According to r2SCAN meta-GGA, tetragonal (P42/nmc) Hf0.5Zr0.5O2 with Ge on 3.12% of the cation sites and uncompensated vacancies on 3.12% of the O sites (stress-free, one quasi-random Zr16Hf15GeO62 cell) (remark: the same calculation in r2SCAN+rVV10 missed its lab check; the tetragonal cell is distorted, and is tetragonal only on average; linear only in small fields; functionals disagree widely) has a mean static dielectric constant at fixed strain of 44.3, a minimum principal static dielectric constant (clamped, constant strain) of 19.5, an intermediate principal component of the static permittivity tensor (clamped) of 50.0 and a highest principal static k value at fixed strain of 63.5.